Calculated properties

1. ordered In0.9375Ga0.0625N (P-42m): the study of doping limits (r2SCAN+rVV10, against HSE06's band edges) n-type doping limit (E_CBM − E_F) -3.01 eV, p-type Fermi level limit above E_v 0.19 eV
2. lead zinc niobate (Cm): the study of doping limits (r2SCAN, against HSE06's band edges) n-type doping limit (E_CBM − E_F) 1.05 eV, p-type Fermi level limit above E_v 1.39 eV
3. Bi10Ca2O17 (P1): the study of doping limits (r2SCAN+rVV10, against HSE06's band edges) n-type doping limit (E_CBM − E_F) 1.00 eV, p-type Fermi level limit above E_v 1.53 eV
4. ordered GeTe0.75S0.25 (P2/c): the study of doping limits (r2SCAN+rVV10, against HSE06's band edges) n-type doping limit (E_CBM − E_F) 0.72 eV, p-type Fermi level limit above E_v -0.62 eV, lower of the n-type and p-type doping limits -0.62 eV